Computed values

When Ba3Y (Fm-3m) is calculated with MS2, the DOS within ~0.2 eV of E_F is 1.341 states/eV per atom and the mean carrier speed at the Fermi energy is 2.759 10⁵ m/s.